{"compound": "pristine bixbyite-type In2O3(111)", "system": "Cl atom (bonded to 2 In of the surface) of reacted HCl (split into Cl (on In) and H (on O)), coverage 0.56 per nm²", "method": "r2SCAN+rVV10", "remark": "other products may be lower", "shortest Cl–In_surf bond distance [Å]": 2.65, "maximum Cl–In bond distance to the substrate [Å]": 2.80, "height relative to the topmost heavy atom of the surface before adsorption [Å]": 0.8}